Computed values

Crystal, Space group, Case, Method, Remark, Result
Heusler GaNi2Zr(110) surface, -, thickness t = 8.5 Å, HSE06 hybrid DFT, -, "near-Fermi-level density of states (DOS, window half-width ≈ 0.2 eV) 0.374 states/eV per atom"
Al5Co4Ru, -, "(101) slab, parent-cubic {510} orientation, thickness of about 11 Å, with replacement of the outermost aluminum by copper", r2SCAN meta-GGA, doubtful, "near-Fermi-level density of states (DOS, window half-width ≈ 0.2 eV) 0.366 states/eV per atom; near-EF spin polarization -8.10 %; largest single-site spin moment (m_max) 1.862 Bohr magnetons"
rhombohedral GaHf2N(11-20) surface, R-3m, thickness t = 7.9 Å, GGA-PBEsol, -, "near-Fermi-level density of states (DOS, window half-width ≈ 0.2 eV) 0.499 states/eV per atom"
tetragonal AlRu3Nb2(110) surface, P4/mmm, thickness t = 6.6 Å, GGA-PBEsol, doubtful, "near-Fermi-level density of states (DOS, window half-width ≈ 0.2 eV) 0.657 states/eV per atom"
monoclinic Al2GaMg2(100) surface, P2/m, thickness t = 13.0 Å, rMS-RPBEl, -, "near-Fermi-level density of states (DOS, window half-width ≈ 0.2 eV) 0.396 states/eV per atom"
rhombohedral Bi2AsTe, R-3m, -, r2SCAN+SOC, doubtful, "near-Fermi-level density of states (DOS, window half-width ≈ 0.2 eV) 0.511 states/eV per atom; ⟨vF⟩ 7.680 10⁵ m/s"
InAl8, I4/mmm, -, OFR2, -, "near-Fermi-level density of states (DOS, window half-width ≈ 0.2 eV) 0.424 states/eV per atom"
TaCu, P4/nmm, "(100) surface, 11.1 Å film", HSE06 hybrid DFT, -, "near-Fermi-level density of states (DOS, window half-width ≈ 0.2 eV) 0.611 states/eV per atom"